First-principles data

Formula & Space group & System & Functional & Remark & Isotropic ²⁹Si hyperfine coupling a [MHz] & Axial ²⁹Si hyperfine coupling b (A∥ = a + 2b) [MHz] \\
\hline
diamond cubic Si & Fd$\bar{3}$m & substitutional Zn, charge -1, spin 1/2, about Cs symmetry, nucleus: Si with 4 Si at 2.36 to 2.37 Å, 3.81 Å from the atom with the most spin, mean of 2 alike & HSE06 & the isotropic part lacks core polarization & -16.5 & -4.89 \\